{"compound": "tetragonal HfTa4Nb5", "space_group": "#123", "system": "(101) facet, thickness t = 9.7 Å", "method": "PET-OMAD-S (machine-learned potential)", "surface energy [J/m2]": 2.38}
{"compound": "rhombohedral Ga3AlN3P", "space_group": "#160", "system": "point defect O_N, substitution level 1/12", "method": "PBEsol", "remark": "doubtful: the cell isn't fully relaxed", "net spin moment of the cell [μB]": 0.029, "largest spin moment on one atom [μB]": 0.003}
{"compound": "hexagonal YAgAl", "space_group": "#187", "system": "(11-20) facet, thickness t = 6.9 Å", "method": "HSE12s", "remark": "doubtful: the cells may differ in a second way, such as a distortion that only some of them made, so their differences needn't come from the stated change", "work function [eV]": 3.80}
{"compound": "tetragonal Ru2Al3", "space_group": "#139", "method": "HSE06", "density of states within about 0.4 eV of the Fermi level [states/eV per atom]": 0.197}